Computed values

The recoil ejection of SiHCl2 from the surface of (110)-oriented Si slab with one Si-H bond per top atom, to which 4.8 HCl per nm² is then added (SiHCl₂ recoiling as a unit along the outward normal, bound to the surface by 1 Si–Si bond, its Si initially 1.91 Å below the uppermost atom, 1.25 nm² supercell at 0 K) was studied in r2SCAN molecular dynamics (remark: not checked against measurements; may be off, as the trajectory didn't conserve energy well), where its estimated kinetic energy of outward center-of-mass motion of escaped SiHCl₂ for a recoil of 4.862 eV equals 0.19 eV.